DFT results

compound & symmetry & case & functional & result \\
\hline
MgTiNi & P4/nmm & neutral Mg vacancy, 24-atom cell & r²SCAN & DOS within ~0.4 eV of E$_{F}$ 0.800 states/eV per atom \\
Pd$_{3}$ScCa$_{2}$As$_{4}$ & P$\bar{4}$m2, #115 & - & rev-vdW-DF2 & DOS within ~0.4 eV of E$_{F}$ 0.383 states/eV per atom \\
Sn$_{3}$Pd$_{2}$ & P6$_{3}$/mmc, #194 & - & r²SCAN & DOS within ~0.4 eV of E$_{F}$ 0.320 states/eV per atom \\
Sn$_{8}$Rh$_{5}$Ir & P$\bar{1}$, #2 & - & HSE06 & DOS within ~0.4 eV of E$_{F}$ 0.391 states/eV per atom \\
Ti$_{2}$CO & I4$_{1}$/amd, #141 & point defect P$_{\mathrm{C}}$, 1/8 substitution & PBEsol & DOS within ~0.4 eV of E$_{F}$ 0.403 states/eV per atom \\
AlCoIrMn & F$\bar{4}$3m, #216 & point defect V$_{\mathrm{Al}}^{×}$, 32-atom supercell & r²SCAN & DOS within ~0.4 eV of E$_{F}$ 0.737 states/eV per atom; spin polarization ratio near the Fermi energy -0.77 %; net μ$_{spin}$ per cell 39.47 Bohr magnetons; max. atomic spin moment m$_{s}$ 3.569 Bohr magnetons \\
Ga$_{2}$CuTa & P4/mmm, #123 & point defect Hf$_{\mathrm{Ta}}$, 1/8 substitution & r²SCAN & DOS within ~0.4 eV of E$_{F}$ 0.213 states/eV per atom \\
ZnIrYLa & F$\bar{4}$3m, #216 & point defect Lu$_{\mathrm{La}}$, 1/8 substitution & LDA & DOS within ~0.4 eV of E$_{F}$ 0.597 states/eV per atom \\
Zr5MnSb3 & P63/mcm & - & mBEEF & DOS within ~0.4 eV of E$_{F}$ 0.713 states/eV per atom; spin polarization ratio near the Fermi energy -13.36 %; max. atomic spin moment m$_{s}$ 3.493 Bohr magnetons \\
CoMoTiHf & F$\bar{4}$3m, #216 & - & v2-sregTM & DOS within ~0.4 eV of E$_{F}$ 0.924 states/eV per atom \\
MAX-phase niobium gallium carbide & - & - & LDA & DOS within ~0.4 eV of E$_{F}$ 0.411 states/eV per atom \\
Sn$_{2}$CuS$_{4}$ & I4$_{1}$/amd, #141 & point defect Cd$_{\mathrm{Cu}}$, 1/4 substitution & PBEsol & DOS within ~0.4 eV of E$_{F}$ 0.413 states/eV per atom \\
SnRh$_{4}$Mg$_{2}$Ge & P4/mmm, #123 & - & r²SCAN & DOS within ~0.4 eV of E$_{F}$ 0.418 states/eV per atom \\
ScZr5N6 & C2/m & Hf substituting for Zr (site 3 of 3), 1 in 15 & r²SCAN & DOS within ~0.4 eV of E$_{F}$ 0.295 states/eV per atom \\
Sr2Pt4Ga3Sn & P-4m2 & neutral Pt vacancy (site 1 of 3), 30-atom cell & HSE06 & DOS within ~0.4 eV of E$_{F}$ 0.358 states/eV per atom \\
Sn$_{4}$MnMg & Fmmm, #69 & point defect Cu$_{\mathrm{Mn}}$, 1/4 substitution & HSE06 & DOS within ~0.4 eV of E$_{F}$ 0.357 states/eV per atom; spin polarization ratio near the Fermi energy 3.07 %; net μ$_{spin}$ per cell 2.619 Bohr magnetons; max. atomic spin moment m$_{s}$ 3.843 Bohr magnetons \\